Computed values

RPBE on r2SCAN geometries predicts that vacancy-mediated migration of Ge in rhodium aluminide (Pm-3m) (on Rh's site, paired with a vacancy of Rh) (remark: the same calculation in r2SCAN missed its lab check; an upper bound) has an activation energy of diffusion at a fixed vacancy concentration of 2.93 eV.